Computed values

With ωB97M-V//ωB97X-D3(BJ), we obtain for gaseous W(PH3) (name: (phosphine)tungsten) (remark: a ground state's spin is unsure) a W 6s share of the orbital emptied by vertical ionization of 84 %, a W 5d share of the orbital emptied by vertical ionization of 6 %, a share of the orbital emptied by vertical ionization that lies outside the free atoms' occupied shells of 5 % and a root-mean-square radius of the orbital emptied by vertical ionization of 2.1 Å.